Calculated properties

Q: What does HSE06 ΔSCF on r2SCAN+rVV10 geometries give for a surface Zr atom (bonded to 6 O, and to S of the adsorbate; 1.1 Å below the adsorbate-free surface's top heavy atom) beside intact adsorbed H2S on bare m-ZrO$_{2}$(-111) surface (coverage 0.75 per nm²) (remark: its lab check passed, but had no case like this; at best metastable, as a reacted form is lower; less sure for a transition metal in a compound)?
A: The core-level Zr 3d5/2 binding-energy shift (relative to the substrate's own line) is 0.17 eV.